We ran DFT-r2SCAN on Ga2Ni4La3 in C2/m and found that its rms displacement of La along the a axis at 298 K is 0.111 angstrom, its La rms displacement from equilibrium along b, ⟨u_b²⟩^(1/2), at 298 K is 0.111 angstrom, its rms displacement of La along c at 298 K is 0.110 angstrom, its rms displacement of Ni along the a axis at 298 K is 0.126 angstrom, its Ni rms displacement from equilibrium along b, ⟨u_b²⟩^(1/2), at 298 K is 0.097 angstrom and its rms displacement of Ni along c at 298 K is 0.112 angstrom.
When NiSeO3·2H2O in P2_1/c is calculated with r2SCAN+U, the rms displacement of Ni along the a axis at 298 K is 0.080 angstrom, the Ni rms displacement from equilibrium along b, ⟨u_b²⟩^(1/2), at 298 K is 0.084 angstrom, the rms displacement of Ni along c at 298 K is 0.091 angstrom, the rms displacement of H along the a axis at 298 K is 0.159 angstrom, the H rms displacement from equilibrium along b, ⟨u_b²⟩^(1/2), at 298 K is 0.164 angstrom and the rms displacement of H along c at 298 K is 0.166 angstrom.
We ran r2SCAN+U on perovskite FeNaF3 and found that its rms displacement of F along the a axis at 298 K is 0.122 angstrom, its F rms displacement from equilibrium along b, ⟨u_b²⟩^(1/2), at 298 K is 0.135 angstrom and its rms displacement of F along c at 298 K is 0.125 angstrom.
When UScS3 in Cmcm is calculated with DFT-r2SCAN, the rms displacement of S along the a axis at 298 K is 0.079 angstrom, the S rms displacement from equilibrium along b, ⟨u_b²⟩^(1/2), at 298 K is 0.084 angstrom and the rms displacement of S along c at 298 K is 0.086 angstrom.
When Fe2(C2O4)(HPO4)2·2H2O in P-1 is calculated with r2SCAN+U+rVV10, the rms displacement of C along the a axis at 298 K is 0.094 angstrom, the C rms displacement from equilibrium along b, ⟨u_b²⟩^(1/2), at 298 K is 0.096 angstrom, the rms displacement of C along c at 298 K is 0.096 angstrom, the rms displacement of P along the a axis at 298 K is 0.096 angstrom, the P rms displacement from equilibrium along b, ⟨u_b²⟩^(1/2), at 298 K is 0.092 angstrom and the rms displacement of P along c at 298 K is 0.082 angstrom.
When RbAsF6 in R-3 is calculated with DFT-r2SCAN, the rms displacement of Rb along c at 298 K is 0.167 angstrom, the Rb RMS displacement ⊥ c at 298 K is 0.157 angstrom, the rms displacement of As along c at 298 K is 0.155 angstrom, the As RMS displacement ⊥ c at 298 K is 0.124 angstrom, the rms displacement of F along c at 298 K is 0.200 angstrom and the F RMS displacement ⊥ c at 298 K is 0.170 angstrom.
We ran DFT-r2SCAN on Nd4Na5Si4O16F in I-4 and found that its rms displacement of Na along c at 298 K is 0.168 angstrom, its Na RMS displacement ⊥ c at 298 K is 0.126 angstrom, its rms displacement of Nd along c at 298 K is 0.077 angstrom, its Nd RMS displacement ⊥ c at 298 K is 0.068 angstrom, its rms displacement of Si along c at 298 K is 0.066 angstrom and its Si RMS displacement ⊥ c at 298 K is 0.074 angstrom.
We ran r2SCAN+U on NbCoSr4O8 in Cmmm and found that its rms displacement of Nb along the a axis at 298 K is 0.051 angstrom, its Nb rms displacement from equilibrium along b, ⟨u_b²⟩^(1/2), at 298 K is 0.060 angstrom, its rms displacement of Nb along c at 298 K is 0.051 angstrom, its rms displacement of O along the a axis at 298 K is 0.083 angstrom, its O rms displacement from equilibrium along b, ⟨u_b²⟩^(1/2), at 298 K is 0.078 angstrom and its rms displacement of O along c at 298 K is 0.082 angstrom.
When Fe6O7F5 in C2 is calculated with r2SCAN+U, the rms displacement of Fe along the a axis at 298 K is 0.072 angstrom, the Fe rms displacement from equilibrium along b, ⟨u_b²⟩^(1/2), at 298 K is 0.067 angstrom, the rms displacement of Fe along c at 298 K is 0.078 angstrom, the rms displacement of O along the a axis at 298 K is 0.086 angstrom, the O rms displacement from equilibrium along b, ⟨u_b²⟩^(1/2), at 298 K is 0.075 angstrom and the rms displacement of O along c at 298 K is 0.091 angstrom.
We ran DFT-r2SCAN on m-MgB12C2 and found that its rms displacement of C along the a axis at 298 K is 0.052 angstrom, its C rms displacement from equilibrium along b, ⟨u_b²⟩^(1/2), at 298 K is 0.051 angstrom and its rms displacement of C along c at 298 K is 0.052 angstrom.
When V2OF4 in C2/c is calculated with r2SCAN+U, the rms displacement of V along the a axis at 298 K is 0.073 angstrom, the V rms displacement from equilibrium along b, ⟨u_b²⟩^(1/2), at 298 K is 0.075 angstrom, the rms displacement of V along c at 298 K is 0.071 angstrom, the rms displacement of O along the a axis at 298 K is 0.078 angstrom, the O rms displacement from equilibrium along b, ⟨u_b²⟩^(1/2), at 298 K is 0.095 angstrom and the rms displacement of O along c at 298 K is 0.098 angstrom.
When Er2CuS2O14Te2 in P-1 is calculated with DFT-r2SCAN, the rms displacement of Te along the a axis at 298 K is 0.071 angstrom, the Te rms displacement from equilibrium along b, ⟨u_b²⟩^(1/2), at 298 K is 0.080 angstrom, the rms displacement of Te along c at 298 K is 0.078 angstrom, the rms displacement of S along the a axis at 298 K is 0.083 angstrom, the S rms displacement from equilibrium along b, ⟨u_b²⟩^(1/2), at 298 K is 0.077 angstrom and the rms displacement of S along c at 298 K is 0.077 angstrom.
When SnAg2Te2S in Cmc2_1 is calculated with r2SCAN+rVV10, the rms displacement of Te along the a axis at 298 K is 0.138 angstrom, the Te rms displacement from equilibrium along b, ⟨u_b²⟩^(1/2), at 298 K is 0.170 angstrom, the rms displacement of Te along c at 298 K is 0.162 angstrom, the rms displacement of S along the a axis at 298 K is 0.161 angstrom, the S rms displacement from equilibrium along b, ⟨u_b²⟩^(1/2), at 298 K is 0.132 angstrom and the rms displacement of S along c at 298 K is 0.125 angstrom.
When BaCuF4 in Cmc21 is calculated with DFT-r2SCAN, the rms displacement of F along the a axis at 298 K is 0.127 angstrom, the F rms displacement from equilibrium along b, ⟨u_b²⟩^(1/2), at 298 K is 0.124 angstrom and the rms displacement of F along c at 298 K is 0.119 angstrom.
We ran DFT-r2SCAN on In2WO6 in P42/mnm and found that its rms displacement of In along c at 298 K is 0.058 angstrom, its In RMS displacement ⊥ c at 298 K is 0.073 angstrom, its rms displacement of W along c at 298 K is 0.053 angstrom, its W RMS displacement ⊥ c at 298 K is 0.060 angstrom, its rms displacement of O along c at 298 K is 0.073 angstrom and its O RMS displacement ⊥ c at 298 K is 0.083 angstrom.
When orthorhombic perovskite AlScO3 is calculated with DFT-r2SCAN, the rms displacement of O along the a axis at 298 K is 0.062 angstrom, the O rms displacement from equilibrium along b, ⟨u_b²⟩^(1/2), at 298 K is 0.067 angstrom and the rms displacement of O along c at 298 K is 0.064 angstrom.